cubic C (space group Fd-3m), As_C-C_i, net charge -1 e / r²SCAN (remark: such values missed their lab check) / C 1s initial-state CLS (binding-energy scale, perfect-crystal reference) of one atom at a distance of 2.6 Å from the defect centre -2.03 eV / C 1s initial-state CLS (binding-energy scale, perfect-crystal reference) of one atom at a distance of 2.9 Å from the defect centre -1.55 eV / initial-state chemical shift of the C 1s binding energy with respect to the defect-free host, averaged over 2 atoms located 3.0 Å from the center of the defect -0.96 eV / initial-state chemical shift of the C 1s binding energy with respect to the defect-free host, averaged over 2 atoms located 3.1 Å from the center of the defect -1.12 eV
4H-CSi (space group P6_3mc), O_C-V_C, 4H stacking, Q = 0 e, at C positions with 4-fold (1.89 Å) and 4-fold (1.88–1.90 Å) Si coordination / r²SCAN (remark: such values missed their lab check) / C 1s initial-state CLS (binding-energy scale, perfect-crystal reference) of one atom at a distance of 4.7 Å from the defect centre 0.12 eV